Task: estimate the SevenNet-0 (machine-learned potential) result for Sr4Al2TaNbO12 (space group I4/mmm).
Answer: bulk modulus 166 GPa

Q: What does r2SCAN give for the (1 0 0) surface of orthorhombic silver metagermanate (space group Pmmn, #59) (slab thickness = 4.6 Å)?
A: The density of states within about 0.2 eV of the Fermi level is 0.223 states/eV per atom.

Q: What does PBEsol give for the (1 1 1) surface of fcc cobalt (slab thickness = 6.1 Å)?
A: The theoretical band gap is 0.00 eV.
As measured, bulk Co (A1, Fm-3m) has a band gap of 0 eV (metallic, no gap).

Q: What does PBE give for the (0 0 1) surface of tetragonal RuIn3 (space group P42/mnm, #136) (slab thickness = 3.6 Å) (remark: doubtful: it includes the strain energy of another functional's geometry)?
A: The surface energy is 1.17 J/m².

Task: estimate the LDA result for monoclinic Pt3Li2 (space group C2/m, #12) (remark: doubtful).
Answer: density of states within about 0.4 eV of the Fermi level 0.451 states/eV per atom

Task: estimate the PBEsol result for Sn substituting for Sc (next to 2 Se and 4 Te) in Ge2Sc2SeTe4 (space group Cm) (1 in 8).
Answer: substitution energy 2.77 eV

Task: estimate the PBE result for the (1 1 0) surface of tetragonal Nb3NiZn (space group I4mm, #107) (slab thickness = 7.0 Å).
Answer: surface energy 1.86 J/m²

Task: estimate the HSEsol result for trigonal ScInN2 (space group P3m1, #156).
Answer: theoretical band gap 2.46 eV

Q: What does BLYP give for the (11-20) surface of rhombohedral AuInTe2 (space group R3m, #160) (slab thickness = 9.3 Å)?
A: The electron affinity is 4.08 eV.

Q: What does PET-OMat-S (machine-learned potential) give for W-site Ta (Ta(W)) in a sheet of Cu2WP2Cl2 (1 of 4 replaced)?
A: The substitution energy is -1.09 eV.

Task: estimate the PBEsol result for Ge-site N (N(Ge)) in rhombohedral GeSi7 (space group R3m, #160) (1 of 4 replaced).
Answer: theoretical gap between filled and empty levels 0.000 eV

Q: What does rev-vdW-DF2 give for a sheet of LiSbO2 (space group P4mm) (3 layers) (remark: doubtful)?
A: The ionization potential is 4.58 eV.

Task: estimate the PBEsol result for the (0 1 0) surface of monoclinic ZrTiSiGe (space group P21/m, #11) (slab thickness = 7.4 Å).
Answer: mean distance to the nearest neighbour 2.541 Å, distance between the film's outermost nuclei 5.880 Å and shortest distance between two atoms 2.381 Å

Q: What does LDA give for the (0001) surface of InGaO3 (space group R-3) (9.4 Å film)?
A: The ionization potential is 6.86 eV.

Q: What does PBE give for orthorhombic Cs3CuAu2Zr3N6 (space group C222, #21)?
A: The volume is 21.9 Å³ per atom.

Task: estimate the PBE result for Ti-site Zr (Zr(Ti)) in corundum-type titanium(III) oxide (x_Zr = 25%) (remark: doubtful).
Answer: density of states within about 0.4 eV of the Fermi level 0.506 states/eV per atom

Task: estimate the PBEsol result for Cu-site Li (Li(Cu)) in orthorhombic CuAl5 (space group Cmmm, #65) (1 of 6 replaced).
Answer: substitution energy 0.02 eV

Q: What does optB86b-vdW give for the (0 0 1) surface of B19 WIr (slab thickness = 19.4 Å) (remark: doubtful: it includes the strain energy of another functional's geometry)?
A: The surface energy is 2.90 J/m².

Q: What does PBEsol give for SnSi (space group F-43m)?
A: The shear modulus (Hill average) is 38.43 GPa, the Young's modulus (Hill average) is 95.60 GPa, the Poisson's ratio (Hill average) is 0.244, the longitudinal speed of sound in a polycrystal is 5.004 km/s, the transverse speed of sound in a polycrystal is 2.913 km/s and the elastic Debye temperature is 321.1 K.

Task: estimate the rigid-ion Morse (force field) result for high-temperature barium germanate.
Answer: volume 17.6 Å³ per atom

Q: What does SCAN give for HfPbGeSiO8 (space group P-1)?
A: The mean electron mass is 0.35 electron masses.

Q: What does PBE give for the (1 0 0) surface of rutile vanadium dioxide (space group P42/mnm, #136) (slab thickness = 11.3 Å) (remark: doubtful: it includes the strain energy of another functional's geometry)?
A: The surface energy is 0.47 J/m².

Q: What does r2SCAN give for a neutral Al vacancy (V(Al)) in SC16 aluminum arsenide (Al-rich case, periodic cell with 32 atoms) (remark: doubtful: it includes the strain energy of another functional's geometry)?
A: The defect formation energy is 3.37 eV.

Q: What does HSE06@PBE give for a sheet of Ga2TeSe (space group R3m) (2 layers) (remark: doubtful)?
A: The ionization potential is 5.16 eV.

Q: What does PBE+D3(BJ) give for W-site In (In(W)) in trigonal MoWS4 (space group P-3m1, #164) (1 of 8 replaced)?
A: The lattice constant a is 3.186 Å, the lattice constant c is 24.07 Å, the mean distance from the doped site to its 6 nearest neighbours is 2.531 Å and the change in volume per atom is 1.655 %.

Q: What does r2SCAN+SOC give for Ta substituting for Ti in FeB-type TiSi (space group Pnma) (12.5% Ta) (remark: doubtful: the average over energy may be far from the value at the Fermi level itself, and can even change the other way)?
A: The density of states within about 0.4 eV of the Fermi level is 0.384 states/eV per atom.

Q: What does HSE06 give for the (0 1 0) surface of monoclinic NbVO5 (space group Cm, #8) (slab thickness = 7.4 Å)?
A: The theoretical band gap is 3.35 eV.

Q: What does r2SCAN give for the (110) surface of PdNiSi2 (space group Pmm2) (4.6 Å film)?
A: The mean distance to the nearest neighbour is 2.335 Å, the distance between the film's outermost nuclei is 2.603 Å and the shortest distance between two atoms is 2.263 Å.

Task: estimate the PBEsol result for LiCNS (space group P63mc).
Answer: lattice constant a 4.167 Å and lattice constant c 10.81 Å

Task: estimate the r2SCAN+D3(BJ) result for a 2D slab of rhombohedral BiSbSeTe2 (space group R3m, #160) (3 layers thick) (remark: doubtful).
Answer: electron affinity 5.38 eV

Task: estimate the PBE result for N-site C (C(N)) in wurtzite indium nitride (1 of 18 replaced).
Answer: lattice constant a 3.582 Å, lattice constant c 5.811 Å, mean distance from the doped site to its 4 nearest neighbours 2.188 Å and change in volume per atom 0.477 %

Q: What does PET-MAD-S 1.6 (machine-learned potential) give for a neutral Hf antisite on the Ta site (Hf(Ta)) in tetragonal HfTaC2 (space group P4/mmm, #123) (32-atom cell, chemical potentials of the pure elements)?
A: The defect formation energy is -0.95 eV.